DFT results

Compound, System, Method, Remark, Result
amorphous phase of In-Ga-Zn-O with 2:3:1 cation stoichiometry, "H atom (neighbours Ga at 1.62 Å (which has 3 O), In at 2.17 Å (5 O); nearest O at 2.66 and 2.78 Å) at an O vacancy holding one H (charge 0; as H on metal; the missing O was bonded to 1 In, 2 Ga and 1 Zn; nearest metals Ga at 1.8 Å, Ga at 2.2 Å, In at 2.4 Å, Zn at 2.9 Å and Ga at 3.6 Å)", HSE06 on r²SCAN geometries, a learned potential made the glass; it may ionize in a larger cell; this form is never the stable one in HSE06, s-projected atomic spin population (PAW sphere) 0.001 electrons
amorphous Ga-Zn oxide (Ga:Zn = 5:1), "Ga atom (neighbours O at 1.87, 1.89 and 1.92 Å; H at 1.81 Å; nearest metal Ga at 2.62 Å; 1.58 Å from the defect) at an O vacancy holding one H (charge 0; as H on metal; the missing O was bonded to 2 Ga and 1 Zn; nearest metals Ga at 1.6 Å, Ga at 1.9 Å, Zn at 2.3 Å, Ga at 3.0 Å and Ga at 3.3 Å)", HSE06 on r²SCAN geometries, a learned potential made the glass; this form is never the stable one in HSE06, s-projected atomic spin population (PAW sphere) 0.030 electrons; p-projected spin density integrated over the atomic PAW sphere 0.039 electrons; d spin density integrated over the atom's PAW sphere 0.022 electrons